First-principles data

Calculations on SiGeC2 (space group P-4m2) with GGA-PBE yield a G_VRH of 163.3 GPa, an aggregate Young's modulus Y (VRH) of 383.3 GPa, a mixing energy relative to SiC and GeC in the F-43m structure of 8.411 meV/atom, a Hill-averaged Poisson ratio of 0.174, an aggregate compressional wave velocity V_P of 9.537 km/s and a transverse elastic wave velocity in the polycrystal of 5.993 km/s.